a mean-field microkinetic model on r2SCAN+rVV10//rev-vdW-DF2 (worse than guessing on published processes) gives thermal ALD of Mo on Mo(110) from Mo(C6H6)2, then chd (doses: 10 Pa for 2 s then 100 Pa for 10 s, with 5 s purges, chd: 1,3-cyclohexadiene) (remark: this model missed its lab check; the model has no sink for the precursor's carbon, so any that stays limits growth; no growth of Mo, with solid C favoured; that may be false, as this functional puts deposition too far uphill; may be a numerical spike) a net Mo growth per cycle at 400 °C of 0.00 atoms/nm².